{"compound": "Zr6ZnSb2", "space_group": "P-62m", "method": "r2SCAN", "unit cell dimension a [Å]": 7.697, "lattice parameter c [Å]": 3.851, "mass density [g/cm3]": 7.196, "average nearest-neighbor distance [Å]": 2.865, "minimum atomic pair distance r_min [Å]": 2.687}
{"compound": "BiSc2Se", "space_group": "R-3m", "system": "Ta_Sc, 1 in 14", "method": "r2SCAN", "unit cell dimension a [Å]": 4.021, "lattice parameter c [Å]": 19.98, "average distance from the dopant site to its 6 nearest neighbors [Å]": 2.852, "relative change in mean atomic volume [%]": -0.935}
{"compound": "CdMg2Te5Zn2", "space_group": "I-4m2", "system": "Bi_Mg, 1 in 6", "method": "r2SCAN", "unit cell dimension a [Å]": 4.472, "lattice parameter c [Å]": 32.62, "relative change in mean atomic volume [%]": 2.184}
{"compound": "Pb3O4", "space_group": "P42/mbc", "system": "B substituting for O (site 1 of 2), 1 in 16", "method": "r2SCAN", "unit cell dimension a [Å]": 8.926, "lattice parameter c [Å]": 6.697, "average distance from the dopant site to its 3 nearest neighbors [Å]": 2.423, "relative change in mean atomic volume [%]": 1.508}